Simulation summary

| Formula | Space group | Method | Remark | Result |
|---|---|---|---|---|
| orthorhombic InScYN3 | Imm2 | r2SCAN+rVV10 | doubtful | harmonic average of the effective mass of holes over crystal directions 0.636 mₑ |
| cubic InKFr2Cl6 | Fm-3m | DFT (r2SCAN) | - | formation enthalpy -2.0 eV atom⁻¹ |